Simulation summary

FeSi-type RuSi (space group P213), Br substituting for Ru, 1 in 16 / DFT (LDA) (remark: doubtful: it includes the strain energy of another functional's geometry) / substitutional energy: 4.9 eV
ScHfZr5Ti (space group Amm2, no. 38) / DFT-r2SCAN / density of states N(E) averaged over approximately EF ± 0.4 eV: 0.920 states/eV per atom / mixing energy relative to ScHfZr6 and ScHfTi6 in the Amm2 structure: 14.36 meV per atom
CrHfCN (space group P4/mmm, no. 123), point defect P_{C}, 1 out of 8 / DFT-r2SCAN / density of states N(E) averaged over approximately EF ± 0.4 eV: 0.173 states/eV per atom / total spin moment ms of the cell: 0.000 μ_B / highest spin moment of any atom: 2.751 μ_B
Sr2AlNbO6 (space group Fm-3m), Ir substituting for Al, 1 in 4 / r2SCAN+D3(BJ)-ATM / substitutional energy: 6.9 eV
V6CrRu (space group P4/mmm, no. 123) / OFR2 / density of states N(E) averaged over approximately EF ± 0.4 eV: 1.086 states/eV per atom
Pt3CuNiAl3 (space group I4mm, no. 107) / DFT-r2SCAN / density of states N(E) averaged over approximately EF ± 0.4 eV: 0.421 states/eV per atom / mixing energy relative to Pt3Cu2Al3 and Pt3Ni2Al3 in the P4mm structure: 1.315 meV per atom
K2SnZrSe4 (space group P2/m, no. 10) / DFT-r2SCAN / a-axis length: 7.378 Å / unit-cell parameter b: 4.108 Å / lattice constant c: 7.827 Å
Ag5Te2Se(110) slab (space group C2/c, no. 15), thickness t = 8.7 Å / DFT-PBEsol / density of states N(E) averaged over approximately EF ± 0.2 eV: 0.315 states/eV per atom
ZrSSe (space group Pmn2_1, no. 31), 2D sheet, 1-layer / r2SCAN+D3(BJ) / energy of cleavage: 0.3 J/m^2
In4Ga3AlSe8 (space group P-42m, no. 111), point defect Zn_{In}, 1 out of 8 / DFT-HSE06 / density of states N(E) averaged over approximately EF ± 0.4 eV: 0.063 states/eV per atom
RbNa2TaSe4 (space group I-42m), (100) surface, 3.8 Å film / DFT-HSE06 / mean nearest-neighbor separation: 2.656 Å / film thickness t from the outermost nuclear positions: 2.726 Å / min. internuclear distance: 2.411 Å
Ti2MnIn(110) slab (space group P4/mmm, no. 123), thickness t = 4.3 Å / WC (remark: doubtful: it includes the strain energy of another functional's geometry) / γ_surf: 1.9 J/m^2
strontium orthostannate (space group P4_2/ncm, no. 138), point defect Fe_{Sn}, 1 out of 4 / DFT-r2SCAN / total spin moment ms of the cell: 4 μ_B / highest spin moment of any atom: 3.297 μ_B
CsNa2H2F (space group Immm) / MS1 / harmonic mean of the directional hole effective masses: 1.135 mₑ
K3Na3Bi2 (space group P3m1, no. 156) / r2SCAN+SOC (remark: doubtful: it includes the strain energy of another functional's geometry) / enthalpy of formation: -0.5 eV atom⁻¹
Sr4O3F2(010) slab (space group C2/m, no. 12), thickness t = 5.4 Å / DFT (LDA) / computed smallest direct gap: 1.611 eV
Cr5Co (space group Cmmm, no. 65) / MACE-MPA-0 (machine-learned potential) / enthalpy of formation: 0.1 eV atom⁻¹
Pd2In(110) slab (space group C2/m, no. 12), thickness t = 14.7 Å / r2SCAN+rVV10 / density of states N(E) averaged over approximately EF ± 0.2 eV: 0.328 states/eV per atom
Sc2VNi9 (space group P4/mmm, no. 123), point defect Cr_{V}, 1 out of 4 / HSE12 / density of states N(E) averaged over approximately EF ± 0.4 eV: 0.221 states/eV per atom
YAuSi (space group P6_3mc, no. 186), point defect La_{Y}, 1 out of 8 / PET-OMat-S (machine-learned potential) / substitutional energy: 0.1 eV
Cd5Hg3Se2Te6 (space group Pmm2, no. 25), point defect Br_{Te} (site 2 of 4), 1 out of 12 / r2SCAN+D4 (remark: doubtful: it includes the strain energy of another functional's geometry) / substitutional energy: -0.1 eV
MgCdZn3Te5(100) slab (space group Imm2, no. 44), thickness t = 4.4 Å / DFT (LDA) / valence band maximum below the vacuum level: 5.5 eV
Y2FeGa6, thin film exposing the (111) face, thickness t ≈ 15 Å (ordered-cell indices), In substitution at the outermost Ga sites / DFT-HSE06 / magnetization M: 0.3 μB per atom
Y6Bi2Sb3Te (space group P-1), W substituting for Sb (site 1 of 2), 1 in 9 / PET-MAD-S 1.6 (machine-learned potential) / substitutional energy: 6.9 eV